Calculated properties

Sc2Co3Si [P6_3/mmc, no. 194] | r2SCAN meta-GGA | electronic DOS in a window of about ±0.4 eV centered on the Fermi energy: 0.880 states/eV per atom